DFT results

Crystal	Space group	Functional	Result
triclinic CoSiF6·6H2O	P-1, triclinic	r2SCAN+U+rVV10	elastic constant (C44) 17.6 GPa; elastic constant (C55) 17.6 GPa; elastic constant (C66) 16.6 GPa; elastic constant (C14) -1.1 GPa; elastic constant (C15) 0.3 GPa; elastic constant (C16) 0.7 GPa
triclinic C16H10O10Zn2	P-1, triclinic	r2SCAN+rVV10	elastic constant (C45) -3.8 GPa; elastic constant (C46) 8.5 GPa; elastic constant (C56) 2.3 GPa